rigid-ion Morse (force field) run on ordered Zr0.5Ti0.5O2 (Pmn2_1, No. 31), biaxial ε_∥ = -2%, (001) plane finished: strain energy per atom = 4.316 meV atom⁻¹, mean biaxial stress (tension positive) = -1.138 GPa
r2SCAN+D4 run on Al2TeSe (P63mc) finished: volume = 28 Å³ per atom
PW91 run on Pd3Cu (Cmmm), -0.8% biaxial strain in the (001) plane finished: D(E) averaged from about 0.2 eV below to about 0.2 eV above E_F = 1.070 states/eV per atom, average band velocity magnitude at E_F = 3.395 10⁵ m/s
PBEsol run on ordered LiTa0.5Nb0.5O3 (R-3, No. 148) (remark: without LO-TO splitting) finished: highest phonon wavenumber at q = 0 (without LO–TO splitting) = 890 cm-1